Task: estimate the r2SCAN+rVV10 result for the reaction Al-O-H* + ZrCl4 → Al-O-ZrCl3* + HCl (next cycle's ligand exchange; following O-H* + AlMe3 → O-AlMe2* + CH4 and then O-AlMe2* + H2O → O-AlMe(OH)* + CH4 and then O-AlMe(OH)* + H2O → O-Al(OH)2* + CH4; the grafted Al is bonded to one O and one OH of the surface) on α-cristobalite SiO2(101) with 4.9 single silanols per nm² (1.63 nm² cell) (remark: not checked against measurements; the starting surface has a lower form).
Answer: E_ads before reaction (negative = bound) -1.79 eV, energy of the separated products relative to the separated reactants -0.49 eV, final-state energy with the by-product desorbed, referenced to the isolated reactants (best site found) -0.69 eV, ΔE_rxn from separated reactants to products still adsorbed on the surface -0.94 eV and energy change on desorption of the product molecule (adsorbed → gas) 0.45 eV

Task: estimate the HSE06-D3(BJ)//r2SCAN+rVV10 with a ωB97M-V cluster correction result for the reaction Si-H* + Ti(OMe)4 → Si-Ti(OMe)3* + MeOH (ligand exchange on a hydrogen-ended surface) on Si(100)-(2×1), with one H on each dimer atom (1.18 nm² cell) (remark: not checked against measurements).
Answer: E_ads before reaction (negative = bound) -0.62 eV, energy of the separated products relative to the separated reactants 0.48 eV, ΔE_rxn from separated reactants to products still adsorbed on the surface -0.14 eV and energy change on desorption of the product molecule (adsorbed → gas) 0.62 eV